DFT results

HSEsol gives an isolated sheet of SbGaSe2S (2L, parallel, top-layer Se over bottom-layer S) a calculated lowest direct band-gap energy E_dir of 1.533 eV. r²SCAN+D3(BJ) gives monoclinic Be4IBr6Cl (Pm) ((2,2) superlattice) an atomic volume of 27.1 Å^3/atom. rSCAN predicts that a sheet of MnBi2Te4 (two layers, turned 180°, Te over Bi) (remark: doubtful) has an E_vac − E_VBM of 4.85 eV. r²SCAN+D3(BJ) gives an isolated sheet of gallium monoselenide (GaSe) (two monolayers stacked with a 180° twist, selenium above gallium) an E_vac − E_VBM of 5.75 eV. PET-MAD-S 1.6 (machine-learned potential) gives orthorhombic Hf2WMoSi4 (Pmm2) a formation enthalpy of -0.26 eV/atom. GGA-PBEsol gives half-Heusler TiNiGe a calculated energy gap of 0.65 eV. SevenNet-l3i5 (machine-learned potential) predicts that monoclinic GaAlO3 (Cm) has an atomic volume of 10.3 Å^3/atom. PBE+D3(BJ) predicts that an isolated sheet of indium(II) selenide (InSe) (2L, parallel, top-layer Se over bottom-layer In) has a CBM depth below vacuum of 4.56 eV.